DFT results

a slab model of the orthorhombic Pca21 HfO2 (011) surface (free-standing, 6 cation layers) (polar axis [001], adsorbed species: OH⁻ (positive face) and H⁺ (negative face), 1 each per 37 Å²) was studied in one-shot HSE06 on r2SCAN+rVV10 orbitals and geometries (remark: not checked against measurements; sensitive to the arrangement of H), where its change in ionization potential relative to the bare film (from the bulk VBM, averaged over both surfaces) equals 0.18 eV.
a slab model of the orthorhombic Pca21 Hf0.5Zr0.5O2 (101) surface (free-standing, 8 cation layers) (polar axis along c, alternating Hf and Zr planes, 1 NH2⁻ adsorbed on the positive surface and 1 H⁺ on the negative surface per 37 Å² cell) was studied in one-shot HSE06 on r2SCAN+rVV10 orbitals and geometries (remark: not checked against measurements; sensitive to the arrangement of H), where its change in ionization potential relative to the bare film (from the bulk VBM, averaged over both surfaces) equals -0.36 eV.
a substrate-free ZrO2 film 5 cation layers thick, cut parallel to the (101) plane of the tetragonal P42/nmc crystal (indexed with a = 3.6 Å, b = 3.6 Å, c = 5.2 Å, coverage of 1 NH3 per 45 Å² on each surface) was studied in one-shot HSE06 on r2SCAN+rVV10 orbitals and geometries (remark: not checked against measurements; sensitive to the arrangement of H), where its change in ionization potential relative to the bare film (from the bulk VBM, averaged over both surfaces) equals -1.44 eV.